DFT results

tetragonal Ag2Hf3Pd in P4/mmm, #123 by HSE06 → calculated bandgap 0.00 eV